Compound & Symmetry & System & Functional & Remark & Result \\
\hline
monoclinic ordered Cd$_{2}$Sn$_{0.5}$Ge$_{0.5}$O$_{4}$ & C2/m, monoclinic & +1.5% biaxial strain in the (010) plane & r²SCAN+D3(BJ) & - & energy relative to the unstrained structure 3.808 meV per atom; average in-plane stress (tensile positive) 3.103 GPa \\
c-Zr$_{3}$N$_{4}$ & - & -1% biaxial strain in the (001) plane & r²SCAN+SOC & - & energy relative to the unstrained structure 3.160 meV per atom; average in-plane stress (tensile positive) -4.591 GPa \\
rhombohedral CdCN$_{2}$ & R-3m, rhombohedral & +3% shear strain between [0001] and [11-20] & r2SCAN & - & energy relative to the unstrained structure 0.437 meV per atom; σ$_{shear}$ 0.312 GPa \\
β-Al$_{2}$TiO$_{5}$ & - & -2.4% uniaxial strain along [010] & r2SCAN & - & energy relative to the unstrained structure 5.466 meV per atom; uniaxial stress (+ tensile, − compressive) -7.182 GPa \\
trigonal Pb$_{2}$CdI$_{6}$ & P-31m, trigonal & -2.25% biaxial strain in the (0001) plane & rVV10 & - & energy relative to the unstrained structure 4.223 meV per atom; average in-plane stress (tensile positive) -0.752 GPa \\
rhombohedral NiCu$_{2}$In$_{4}$ & R-3m, rhombohedral & +3% biaxial strain in the (0001) plane & PBEsol & doubtful & energy relative to the unstrained structure 9.668 meV per atom \\
tetragonal BeZnS$_{2}$ & P-4m2, tetragonal & +1.5% biaxial strain in the (001) plane & PBEsol & - & energy relative to the unstrained structure 2.493 meV per atom; average in-plane stress (tensile positive) 1.778 GPa \\
MoPt2-type VNi$_{2}$ & - & -2.4% biaxial strain in the (001) plane, other dimensions held & MEAM (force field) & doubtful: it relaxed to a cell whose proportions differ from the given one's by over 8% & energy relative to the unstrained structure 21.81 meV per atom; average in-plane stress (tensile positive) -12.68 GPa \\
wurtzite CdS & - & +0.5% biaxial strain in the (11-20) plane & LDA & - & energy relative to the unstrained structure 0.315 meV per atom; average in-plane stress (tensile positive) 0.420 GPa \\
LaPtI & P-3m1 & +2.25% biaxial strain in the (0001) plane, other dimensions held & rev-vdW-DF2 & - & energy relative to the unstrained structure 8.790 meV per atom; average in-plane stress (tensile positive) 1.866 GPa \\
tetragonal Cu$_{3}$Sc$_{3}$SiSe$_{8}$ & P-4, tetragonal & -3.6% biaxial strain in the (001) plane & PBEsol & - & energy relative to the unstrained structure 4.782 meV per atom; average in-plane stress (tensile positive) -0.939 GPa \\
Mg2In3GaO8 & R-3m & -2.4% biaxial strain in the (11-20) plane & MACE-MPA-0 (machine-learned potential) & - & energy relative to the unstrained structure 11.04 meV per atom; average in-plane stress (tensile positive) -5.952 GPa \\
orthorhombic SnSi$_{5}$ & Imm2, orthorhombic & -3% uniaxial strain along [001] & PBEsol & - & energy relative to the unstrained structure 6.271 meV per atom; uniaxial stress (+ tensile, − compressive) -2.909 GPa \\
In3Al2P2As3 & R3m & -1% biaxial strain in the (0001) plane & GFN1-xTB (tight binding) & - & energy relative to the unstrained structure 1.639 meV per atom; average in-plane stress (tensile positive) -1.050 GPa \\
scheelite LaNbO$_{4}$ & - & +1.6% biaxial strain in the (001) plane, other dimensions held & r2SCAN & - & energy relative to the unstrained structure 6.832 meV per atom; average in-plane stress (tensile positive) 4.622 GPa \\
tetragonal ordered Hf$_{1.5}$Ti$_{0.5}$Pd & P4mm, tetragonal & -2.4% biaxial strain in the (001) plane & HSE12s & doubtful & energy relative to the unstrained structure 12.70 meV per atom \\